Relaxed structures from a DFT study of Cu on Zn's site at the Se core of the 30° Shockley partial in ZnSe (F-43m)

They can include metastable forms and reference structures, such as a clean host or a free molecule. Learned potentials proposed many of the starting structures, and made any amorphous part.

The defect in the dipole's cell (CuSe288Zn287, charge -1), relaxed in r2SCAN:
576
Lattice="21.4935 -19.6491 0.9503 20.2659 19.6491 -1.1305 0 0 16.0278" pbc="T T T"
Se 11.007 9.376 -0.54
Zn 27.239 10.266 -0.522
Se 27.238 12.69 -0.485
Se 15.686 6.109 -0.373
Zn 24.953 6.979 -0.412
Se 17.987 9.384 -0.378
Se 24.939 9.416 -0.43
Zn 13.327 10.172 -0.435
Zn 20.296 10.207 -0.376
Se 13.355 12.658 -0.437
Se 20.314 12.663 -0.355
Zn 15.684 13.457 -0.364
Zn 22.63 13.501 -0.387
Zn 22.717 3.687 -0.267
Se 22.665 6.134 -0.349
Zn 17.983 6.919 -0.344
Se 22.665 15.948 -0.319
Zn 18.074 16.757 -0.271
Se 25.248 -0.425 -0.067
Zn 20.602 0.41 -0.083
Zn 27.489 0.466 -0.09
Zn 13.677 0.449 -0.036
Se 16.163 -3.69 0.148
Se 23.12 -3.683 0.096
Zn 18.445 -2.859 0.085
Zn 25.427 -2.884 0.123
Se 27.867 -6.952 0.249
Se 30.203 -3.628 0.232
Se 13.921 -6.967 0.329
Zn 30.189 -6.139 0.324
Zn 11.544 -2.844 0.29
Zn 9.293 -6.139 0.541
Se 9.274 -3.731 0.612
Zn 32.555 -2.92 0.572
Se 37.23 -3.722 0.659
Zn 4.727 -2.847 0.747
Se 39.685 -0.429 0.804
Se 4.803 -0.402 0.854
Se 32.766 -0.419 0.853
Zn 37.411 0.413 0.854
Zn 2.543 0.428 0.951
Zn 9.391 0.346 1.063
Se 37.579 2.862 1.057
Zn 5.129 3.668 1.189
Zn 33.082 3.797 1.201
Se 33.067 6.21 1.269
Zn 30.74 0.67 1.402
Se 9.853 2.766 1.358
Zn 7.537 6.879 1.397
Se 30.753 3.035 1.452
Se 12.164 6.001 1.535
Zn 28.41 7.036 1.458
Se 28.409 9.456 1.468
Zn 26.086 13.515 1.533
Cu 12.168 3.538 1.609
Se 26.132 6.161 1.588
Zn 14.428 6.865 1.608
Se 14.494 9.362 1.57
Se 21.466 9.395 1.625
Zn 16.805 10.177 1.621
Zn 23.769 10.231 1.581
Se 16.839 12.649 1.639
Se 23.773 12.671 1.607
Se 16.946 2.855 1.725
Se 23.9 2.858 1.745
Zn 19.23 3.665 1.746
Zn 26.157 3.728 1.663
Se 19.184 6.122 1.664
Zn 21.479 6.945 1.652
Zn 19.16 13.474 1.654
Se 19.21 15.933 1.724
Zn 21.54 16.777 1.699
Se 21.786 -0.419 1.936
Se 28.709 -0.408 1.938
Zn 17.126 0.412 1.915
Zn 24.06 0.414 1.918
Se 14.867 -0.417 1.968
Se 24.247 -16.767 2.103
Zn 19.642 -15.946 2.131
Se 19.63 -3.682 2.098
Se 26.641 -3.677 2.147
Zn 21.926 -2.87 2.085
Zn 14.967 -2.846 2.137
Se 19.703 -13.495 2.206
Se 26.664 -13.507 2.222
Zn 22.032 -12.675 2.187
Se 22.044 -10.217 2.21
Zn 17.417 -9.386 2.247
Zn 24.37 -9.413 2.226
Se 17.386 -6.948 2.228
Se 24.357 -6.947 2.192
Zn 26.678 -6.156 2.237
Zn 19.69 -6.129 2.179
Zn 28.962 -2.899 2.193
Zn 15.125 -12.64 2.291
Se 29.023 -10.267 2.316
Se 15.106 -10.211 2.327
Se 31.353 -6.954 2.348
Zn 12.751 -6.126 2.333
Se 12.704 -3.714 2.285
Zn 31.346 -9.455 2.4
Zn 10.46 -9.381 2.48
Se 10.448 -6.964 2.528
Zn 33.689 -6.188 2.512
Se 33.733 -3.7 2.578
Zn 8.138 -2.818 2.623
Se 5.828 -3.71 2.734
Zn 36.087 -2.907 2.665
Se 36.231 -0.437 2.844
Zn 40.858 0.417 2.817
Se 1.375 -0.414 2.946
Zn 6.021 0.373 2.865
Zn 33.989 0.462 2.878
Se 8.223 -0.468 2.975
Zn 36.477 3.717 3.073
Se 6.257 2.84 3.193
Se 34.149 2.888 3.183
Zn 8.687 3.48 3.337
Zn 31.911 7.03 3.291
Se 8.679 6.025 3.403
Se 29.591 6.236 3.448
Zn 29.553 3.83 3.471
Zn 11.012 6.856 3.475
Se 11.002 9.369 3.468
Zn 27.238 10.266 3.485
Se 27.238 12.689 3.522
Se 13.422 2.804 3.602
Se 15.681 6.098 3.616
Zn 24.952 6.978 3.596
Se 17.986 9.38 3.627
Se 24.938 9.415 3.577
Zn 13.323 10.167 3.559
Zn 20.295 10.205 3.63
Se 13.353 12.654 3.57
Zn 15.682 13.455 3.641
Zn 22.63 13.5 3.62
Se 27.335 2.89 3.671
Zn 15.684 3.617 3.71
Zn 22.717 3.687 3.74
Se 22.664 6.133 3.658
Zn 17.978 6.913 3.656
Se 20.313 12.661 3.652
Se 22.666 15.947 3.691
Zn 18.074 16.756 3.735
Se 20.439 2.855 3.762
Se 11.451 -0.51 3.86
Se 18.321 -0.416 3.936
Se 25.249 -0.426 3.939
Zn 20.597 0.408 3.923
Zn 27.489 0.466 3.916
Zn 13.647 0.385 3.98
Se 20.766 -16.778 4.126
Zn 23.109 -15.952 4.11
Se 16.153 -3.684 4.148
Se 23.121 -3.684 4.102
Zn 18.439 -2.858 4.09
Zn 25.428 -2.885 4.13
Se 23.174 -13.491 4.187
Zn 18.569 -12.665 4.218
Zn 25.515 -12.692 4.218
Se 18.57 -10.218 4.245
Se 25.531 -10.219 4.235
Zn 20.887 -9.401 4.214
Se 20.864 -6.948 4.185
Zn 16.212 -6.118 4.231
Zn 23.176 -6.143 4.187
Se 30.203 -3.627 4.24
Se 16.247 -13.492 4.282
Zn 13.944 -9.385 4.339
Zn 27.867 -9.433 4.3
Se 13.916 -6.96 4.331
Se 27.865 -6.946 4.255
Zn 30.189 -6.137 4.332
Zn 11.568 -2.833 4.331
Se 11.628 -10.2 4.466
Zn 9.289 -6.125 4.552
Se 9.274 -3.722 4.61
Zn 32.555 -2.919 4.58
Se 37.229 -3.723 4.665
Zn 4.728 -2.85 4.757
Se 39.685 -0.429 4.809
Se 4.803 -0.404 4.878
Se 32.766 -0.418 4.86
Zn 37.411 0.414 4.861
Zn 2.542 0.426 4.964
Se 37.58 2.862 5.064
Zn 5.116 3.675 5.179
Zn 33.081 3.797 5.208
Se 33.067 6.211 5.276
Zn 30.74 0.67 5.41
Se 9.903 2.772 5.429
Zn 7.526 6.896 5.363
Se 30.753 3.035 5.458
Zn 12.234 3.585 5.549
Se 12.182 6.081 5.533
Zn 28.411 7.035 5.465
Se 28.409 9.454 5.475
Zn 26.094 13.522 5.538
Se 26.132 6.161 5.595
Zn 14.492 6.886 5.604
Se 14.497 9.369 5.575
Se 21.467 9.397 5.632
Zn 16.812 10.181 5.625
Zn 23.772 10.235 5.587
Se 16.839 12.65 5.645
Se 23.779 12.677 5.615
Se 16.958 2.849 5.733
Zn 26.158 3.727 5.669
Se 19.183 6.122 5.669
Zn 21.481 6.947 5.658
Zn 19.16 13.474 5.66
Se 19.207 15.932 5.73
Zn 21.536 16.777 5.706
Zn 10.27 0.296 5.752
Se 23.9 2.857 5.752
Zn 19.242 3.667 5.754
Se 21.787 -0.42 5.94
Se 28.709 -0.408 5.946
Zn 17.14 0.405 5.93
Zn 24.061 0.414 5.923
Se 14.88 -0.431 5.987
Se 24.241 -16.768 6.113
Zn 19.643 -15.947 6.139
Se 19.629 -3.683 6.101
Zn 21.925 -2.87 6.091
Se 19.704 -13.495 6.214
Se 26.659 -13.503 6.224
Zn 22.033 -12.676 6.195
Se 22.045 -10.217 6.217
Zn 24.371 -9.414 6.234
Se 17.385 -6.948 6.231
Se 24.357 -6.947 6.199
Zn 26.678 -6.158 6.246
Zn 19.689 -6.13 6.185
Se 26.641 -3.678 6.156
Zn 14.983 -2.86 6.156
Zn 28.961 -2.899 6.2
Zn 15.124 -12.639 6.297
Se 29.019 -10.259 6.315
Se 15.105 -10.21 6.332
Zn 17.417 -9.387 6.253
Zn 12.755 -6.145 6.349
Se 12.719 -3.732 6.306
Zn 31.345 -9.456 6.403
Se 31.353 -6.956 6.356
Zn 10.46 -9.386 6.486
Se 10.448 -6.969 6.531
Zn 33.689 -6.19 6.518
Se 33.733 -3.702 6.585
Zn 8.17 -2.849 6.643
Se 5.846 -3.697 6.741
Zn 36.087 -2.908 6.672
Zn 40.852 0.417 6.825
Se 8.217 -0.435 6.907
Se 36.231 -0.438 6.851
Zn 5.988 0.444 6.872
Zn 33.99 0.461 6.886
Se 1.367 -0.414 6.954
Zn 36.476 3.717 7.079
Se 6.277 2.884 7.19
Se 34.149 2.888 7.19
Zn 31.911 7.029 7.298
Zn 8.688 3.615 7.359
Se 8.668 6.101 7.399
Zn 29.553 3.83 7.478
Se 29.591 6.236 7.455
Zn 11.01 6.87 7.521
Se 11.007 9.371 7.476
Zn 27.239 10.266 7.491
Se 27.239 12.691 7.529
Se 13.447 2.828 7.643
Se 15.688 6.108 7.632
Zn 24.953 6.979 7.602
Se 17.986 9.382 7.634
Se 24.939 9.416 7.584
Zn 13.329 10.169 7.571
Zn 20.297 10.207 7.637
Se 13.354 12.653 7.577
Zn 15.684 13.454 7.649
Zn 22.63 13.501 7.627
Se 27.336 2.891 7.678
Zn 15.745 3.641 7.715
Zn 22.722 3.688 7.747
Se 22.665 6.134 7.664
Zn 17.994 6.919 7.666
Se 20.313 12.662 7.659
Se 22.666 15.947 7.695
Zn 18.074 16.755 7.742
Se 20.444 2.854 7.771
Se 11.454 -0.463 7.933
Se 18.334 -0.421 7.946
Se 25.248 -0.425 7.946
Zn 20.607 0.408 7.931
Zn 27.489 0.466 7.923
Zn 13.698 0.395 7.979
Se 20.766 -16.778 8.135
Zn 23.109 -15.951 8.121
Se 23.12 -3.684 8.108
Zn 18.449 -2.864 8.099
Zn 25.426 -2.884 8.136
Se 23.176 -13.491 8.196
Zn 18.568 -12.664 8.224
Zn 25.519 -12.694 8.228
Se 25.532 -10.222 8.244
Zn 20.886 -9.401 8.22
Se 20.863 -6.948 8.192
Zn 16.217 -6.127 8.24
Zn 23.175 -6.143 8.193
Se 16.165 -3.693 8.161
Se 30.203 -3.629 8.247
Se 16.246 -13.492 8.288
Se 18.568 -10.217 8.251
Zn 13.945 -9.392 8.348
Zn 27.869 -9.444 8.312
Se 13.921 -6.968 8.344
Se 27.866 -6.953 8.264
Zn 30.187 -6.139 8.339
Zn 11.548 -2.857 8.303
Se 11.628 -10.2 8.474
Zn 9.294 -6.141 8.555
Se 9.274 -3.73 8.626
Zn 32.554 -2.92 8.586
Se 37.229 -3.725 8.673
Zn 4.728 -2.849 8.761
Se 39.684 -0.43 8.818
Se 4.805 -0.401 8.868
Se 32.766 -0.419 8.867
Zn 37.41 0.413 8.868
Zn 2.543 0.428 8.965
Zn 9.403 0.285 9.066
Se 37.578 2.862 9.071
Zn 5.133 3.671 9.205
Zn 33.082 3.796 9.215
Se 33.067 6.21 9.283
Zn 30.74 0.67 9.416
Se 9.82 2.763 9.38
Zn 7.529 6.885 9.414
Se 30.753 3.034 9.466
Zn 28.411 7.036 9.472
Se 28.409 9.457 9.482
Zn 26.086 13.516 9.547
Zn 12.183 3.527 9.609
Se 12.165 6.041 9.55
Se 26.133 6.162 9.602
Zn 14.478 6.871 9.626
Se 14.491 9.356 9.585
Se 21.465 9.395 9.639
Zn 16.808 10.174 9.636
Zn 23.77 10.231 9.595
Se 23.774 12.672 9.622
Se 16.959 2.848 9.741
Zn 26.16 3.729 9.676
Se 19.186 6.121 9.678
Zn 21.483 6.945 9.666
Se 16.837 12.644 9.652
Zn 19.159 13.472 9.668
Se 19.209 15.931 9.737
Zn 21.539 16.776 9.713
Se 23.903 2.858 9.759
Zn 19.248 3.666 9.761
Zn 17.144 0.399 9.932
Zn 24.064 0.414 9.932
Se 14.88 -0.428 9.989
Se 21.79 -0.421 9.951
Se 28.708 -0.408 9.952
Se 24.252 -16.767 10.118
Zn 19.641 -15.946 10.145
Se 19.632 -3.685 10.112
Zn 21.928 -2.871 10.099
Se 19.702 -13.495 10.22
Se 26.663 -13.506 10.237
Zn 22.031 -12.674 10.201
Se 22.043 -10.216 10.224
Zn 24.368 -9.413 10.24
Se 17.387 -6.949 10.242
Se 24.356 -6.946 10.205
Zn 19.691 -6.131 10.193
Se 26.64 -3.677 10.161
Zn 14.974 -2.864 10.154
Zn 28.961 -2.899 10.207
Zn 15.125 -12.64 10.305
Se 29.02 -10.267 10.331
Se 15.106 -10.212 10.341
Zn 17.418 -9.388 10.261
Zn 26.677 -6.156 10.251
Zn 12.752 -6.128 10.349
Se 12.705 -3.714 10.302
Zn 31.343 -9.458 10.416
Se 31.352 -6.959 10.362
Zn 10.461 -9.381 10.494
Se 10.448 -6.963 10.542
Zn 33.688 -6.191 10.526
Se 33.732 -3.703 10.592
Zn 8.138 -2.821 10.64
Se 5.829 -3.708 10.748
Zn 36.086 -2.909 10.679
Zn 40.857 0.416 10.831
Se 36.23 -0.438 10.857
Zn 6.018 0.371 10.879
Zn 33.989 0.461 10.892
Se 8.226 -0.464 10.989
Se 1.374 -0.415 10.959
Zn 36.476 3.716 11.087
Se 6.268 2.841 11.209
Se 34.149 2.887 11.197
Zn 31.912 7.03 11.305
Zn 8.683 3.491 11.413
Se 8.675 6.028 11.422
Zn 29.554 3.83 11.485
Se 29.591 6.236 11.461
Zn 10.998 6.857 11.544
Se 11.003 9.361 11.481
Zn 27.239 10.266 11.499
Se 27.238 12.69 11.536
Se 15.686 6.101 11.641
Zn 24.954 6.979 11.61
Se 17.985 9.38 11.642
Se 24.939 9.416 11.591
Zn 13.325 10.164 11.582
Zn 20.296 10.206 11.645
Se 13.352 12.65 11.583
Zn 22.63 13.5 11.635
Se 13.433 2.8 11.652
Se 27.336 2.891 11.686
Zn 15.723 3.63 11.721
Se 22.665 6.133 11.672
Zn 17.991 6.916 11.675
Se 20.313 12.661 11.666
Zn 15.682 13.453 11.656
Se 22.665 15.947 11.705
Zn 18.073 16.755 11.748
Se 20.444 2.854 11.777
Zn 22.722 3.687 11.754
Se 11.441 -0.506 11.88
Zn 20.603 0.407 11.938
Zn 27.49 0.466 11.931
Se 18.328 -0.419 11.954
Se 25.25 -0.425 11.954
Zn 13.651 0.332 11.999
Se 20.766 -16.778 12.139
Zn 23.108 -15.951 12.123
Se 23.122 -3.684 12.117
Zn 18.443 -2.863 12.105
Zn 25.428 -2.885 12.145
Se 23.173 -13.49 12.201
Zn 18.569 -12.665 12.232
Zn 25.514 -12.689 12.235
Se 25.53 -10.218 12.249
Zn 20.887 -9.401 12.228
Se 20.864 -6.948 12.2
Zn 16.214 -6.122 12.246
Zn 23.176 -6.143 12.202
Se 16.157 -3.687 12.165
Se 16.247 -13.492 12.296
Se 18.57 -10.218 12.26
Zn 27.865 -9.432 12.318
Se 13.917 -6.96 12.346
Se 27.864 -6.945 12.269
Zn 30.188 -6.137 12.346
Se 30.203 -3.628 12.253
Zn 11.565 -2.834 12.347
Zn 13.944 -9.386 12.353
Se 11.629 -10.2 12.48
Zn 9.289 -6.125 12.566
Se 9.272 -3.721 12.626
Zn 32.554 -2.919 12.593
Se 37.228 -3.725 12.679
Zn 4.727 -2.849 12.773
Se 39.685 -0.43 12.823
Se 4.803 -0.403 12.89
Se 32.766 -0.419 12.874
Zn 37.411 0.413 12.874
Zn 2.542 0.426 12.976
Se 37.58 2.862 13.078
Zn 5.115 3.676 13.198
Zn 33.082 3.797 13.222
Se 33.067 6.211 13.29
Zn 30.74 0.67 13.424
Zn 7.527 6.896 13.4
Se 9.909 2.772 13.463
Se 30.753 3.035 13.473
Zn 28.411 7.035 13.479
Se 28.409 9.455 13.489
Se 12.182 6.078 13.564
Se 26.132 6.161 13.609
Zn 14.491 6.887 13.641
Se 14.497 9.37 13.594
Se 21.467 9.397 13.646
Zn 16.812 10.181 13.644
Zn 23.772 10.235 13.601
Se 23.779 12.677 13.629
Zn 26.093 13.522 13.553
Se 16.957 2.851 13.742
Zn 12.242 3.577 13.657
Zn 26.158 3.728 13.684
Se 19.184 6.123 13.686
Zn 21.481 6.947 13.673
Se 16.839 12.65 13.659
Zn 19.16 13.474 13.675
Se 19.207 15.933 13.744
Zn 21.536 16.778 13.72
Zn 10.286 0.292 13.801
Se 23.901 2.858 13.767
Zn 19.241 3.667 13.765
Zn 17.137 0.406 13.942
Zn 24.062 0.414 13.938
Se 14.878 -0.428 14.008
Se 21.787 -0.42 13.957
Se 28.709 -0.408 13.96
Se 24.241 -16.768 14.123
Se 19.63 -3.683 14.117
Zn 21.926 -2.87 14.106
Zn 19.643 -15.946 14.152
Se 19.703 -13.495 14.228
Se 26.66 -13.501 14.237
Zn 22.033 -12.675 14.21
Se 22.045 -10.217 14.232
Zn 24.37 -9.414 14.25
Se 17.386 -6.948 14.247
Se 24.357 -6.947 14.214
Zn 19.689 -6.13 14.2
Se 26.641 -3.678 14.17
Zn 14.981 -2.856 14.172
Zn 28.961 -2.899 14.214
Zn 15.124 -12.639 14.311
Se 29.019 -10.258 14.328
Se 15.105 -10.21 14.346
Zn 17.417 -9.387 14.268
Zn 26.678 -6.157 14.262
Se 12.717 -3.728 14.321
Zn 31.346 -9.457 14.424
Se 31.353 -6.956 14.367
Zn 12.754 -6.141 14.363
Zn 10.461 -9.386 14.5
Se 10.448 -6.968 14.545
Zn 33.689 -6.19 14.533
Se 33.733 -3.702 14.598
Zn 36.087 -2.908 14.686
Zn 8.167 -2.842 14.663
Se 5.844 -3.697 14.756
Zn 40.853 0.417 14.838
Se 8.213 -0.434 14.924
Se 36.231 -0.438 14.864
Zn 5.988 0.447 14.887
Zn 33.99 0.461 14.899
Se 1.367 -0.414 14.966
Zn 36.477 3.717 15.093
Se 6.27 2.885 15.2
Se 34.15 2.888 15.204
Zn 31.911 7.03 15.312
Zn 8.693 3.599 15.424
Se 8.677 6.097 15.414
Zn 29.553 3.83 15.493
Se 29.591 6.236 15.469
Zn 11.029 6.865 15.587
Se 13.425 2.852 15.697
Se 27.335 2.891 15.693
Zn 15.701 3.631 15.721
Se 20.438 2.856 15.785
Se 11.448 -0.455 15.964
Se 18.328 -0.416 15.961
Se 20.766 -16.778 16.148
Zn 23.109 -15.951 16.134
Se 23.176 -13.49 16.209
Zn 18.568 -12.664 16.239
Zn 25.52 -12.695 16.244
Zn 20.886 -9.4 16.235
Se 20.863 -6.947 16.207
Zn 23.175 -6.142 16.208
Se 16.247 -13.491 16.302
Se 18.569 -10.217 16.266
Se 25.533 -10.222 16.257
Zn 27.871 -9.444 16.328
Zn 16.215 -6.123 16.254
Zn 13.945 -9.39 16.361
Se 11.628 -10.2 16.488
